Computed values

1. In2S2Te in R3m: r2SCAN+D3(BJ) density of states within about 0.2 eV of the Fermi energy 0.230 states/eV per atom
2. rhombohedral Cs₂Rb₂KCuSb₂ in R-3m: MACE-MPA-0 (machine-learned potential) formation energy from the elements -0.32 eV/atom
3. monoclinic SbSe₂ in C2/m, started as C2/m: TASK calculated E_g 1.36 eV
4. monoclinic MnZn₆Ga₆ in C2/m: r2SCAN meta-GGA lattice parameter a 10.42 angstrom, unit-cell edge length b 7.418 angstrom, unit-cell edge length c 7.124 angstrom, density ρ 6.994 g/cm^3, average nearest-neighbor distance 2.657 angstrom, conventional-cell β 131.7 deg
5. monoclinic CrPtPdNi in P2/m: r2SCAN meta-GGA (remark: not the ground state) net magnetic moment μ 1.11 Bohr magnetons per atom
6. cubic TiTaRe₄ in F-43m: rev-vdW-DF2 density of states within about 0.2 eV of the Fermi energy 1.281 states/eV per atom
7. monoclinic VHg in P2₁/m: r2SCAN meta-GGA formation energy from the elements 0.27 eV/atom
8. Y2ScAlN4 in C2/m: HSE06 hybrid DFT calculated minimum direct energy gap 2.347 eV
9. cubic NbPt in Pm-3m: GAM formation energy from the elements -0.16 eV/atom
10. Hf4Ru3Co in Pmmm: WC net magnetic moment μ 0.08 Bohr magnetons per atom
11. monoclinic CoPtNi₂Si₄ in Pm, -1% uniaxial strain along [100]: DFT (PBEsol) density of states within about 0.2 eV of the Fermi energy 0.277 states/eV per atom, applied uniaxial stress (σ > 0 for tension) -2.168 GPa
12. trigonal Cs₃RbK₂Bi₂ in P3m1: r2SCAN meta-GGA lattice parameter a 6.347 angstrom, unit-cell edge length c 12.07 angstrom, density ρ 3.865 g/cm^3, average nearest-neighbor distance 3.825 angstrom